BiCmS3 (space group Pnma) by r2SCAN => average partial charge on bismuth by Bader partitioning 1.38 e, average Bader charge of Cm 1.84 e, average partial charge on sulfur by Bader partitioning -1.07 e
V3Zn4 (space group P63/m) by r2SCAN => V/N 14.0 Å^3/atom
H6Ir2MgTh (space group R-3m) by r2SCAN => m_e* in the ab plane 0.77 mₑ, m_e* along c 0.62 mₑ
AuSb2Zr (space group Amm2) by r2SCAN => hyperbolic bandwidth 0.00 eV, average interband contribution to Im(ε) in the 800–2500 nm range 29
C16H24AgKN4O12 (space group I4/m) by r²SCAN+rVV10 => shear modulus G 6.8 GPa, modulus of elasticity in tension 18.4 GPa, transverse contraction ratio 0.35, calculated density 1.93 g/cc, B 20.2 GPa, A^U 6.9
CaIn2GaSn (space group Cmcm) by r2SCAN => absorption cross section per particle volume (C_abs/V) for a small sphere immersed in water, 400 to 700 nm 8.7 μm²/μm³, absorption cross section per particle volume (C_abs/V) for a small sphere immersed in water, 700 to 1350 nm 1.8 μm²/μm³
CaVO3 (space group P-1) by r²SCAN+U => K/μ 2.33, longitudinal sound velocity 7.43 km s⁻¹, transverse wave speed c_T 3.88 km s⁻¹, mean sound speed 4.34 km s⁻¹, T_Debye 566 K, minimum lattice thermal conductivity 1.6 W/(m·K) [observed: CaVO3 (Pnma): Debye temperature 368 K]
BaPtAs (space group P213) by r²SCAN+rVV10 => Drude plasma energy ħΩ_p 1.51 eV, square root of the mean-square Fermi velocity 2.86 ×10⁵ m/s, figure of merit ρ_0λ 66.4 ×10⁻¹⁶ Ω m²
Ag3HfSc4 (space group P4/mmm) by r2SCAN => Sc 3d partial density of states at the Fermi level per eV per Sc atom 1.00, Hf 5d partial density of states at the Fermi level per eV per Hf atom 1.23, Ag 4d partial density of states at the Fermi level per eV per Ag atom 0.057
AsN2Sr2 (space group C2/m) by r2SCAN => principal EFG component V_zz at the Sr site 5.16 ×10²¹ V/m², Sr-site field-gradient asymmetry parameter 0.67, magnitude of C_Q(Sr) 38.0 MHz, maximum strontium nuclear quadrupole resonance (NQR) frequency 6.11 MHz, principal EFG component V_zz at the As site 8.73 ×10²¹ V/m², As-site field-gradient asymmetry parameter 0.11
AgAl3Zn3 (space group P63/m) by r2SCAN => interband contribution to ε_2 at 3 eV 7.4, interband contribution to ε_2 at 5 eV 1.7
AgO4PdSb (space group Imma) by r2SCAN => average volume of silver atoms by Bader partitioning 19.5 Å³, average volume of palladium atoms by Bader partitioning 16.6 Å³, average volume of antimony atoms by Bader partitioning 9.4 Å³, average volume of oxygen atoms by Bader partitioning 12.3 Å³
AsClSe2Sr4 (space group I4/mmm) by r²SCAN+rVV10 shifted to the HSE06 gap => long-wavelength refractive index 2.28, high-frequency dielectric constant ε_∞ 5.22, index of refraction at 589 nm 2.59, double refraction at long wavelengths 0.041, double refraction for 589 nm light 0.101, lowest photon energy with direct absorption coefficient α_dir ≥ 1 μm⁻¹ 1.96 eV
C13H9N3O4Se (space group P-1) by r²SCAN+rVV10 => electron effective mass m_n* (density of states) 10 mₑ, CB effective density of states at 300 K 8.4e+20 per cm³, splitting between the lowest and second-lowest conduction bands 0.02 eV, hole effective mass m_p* 10 mₑ, valence-band density-of-states effective mass 8.3 mₑ, effective density of states for holes at T = 300 K 6e+20 per cm³
Mg2S8TiY3 (space group R-3m) by r2SCAN => bulk modulus K 69 GPa
BiFe2GaO6 (space group C2/c) by r²SCAN+U => effective electron mass at 8° to the [101] direction 1.4 mₑ, electron effective mass along [010] 2.4 mₑ, effective electron mass at 16° to the [10−1] direction 2.9 mₑ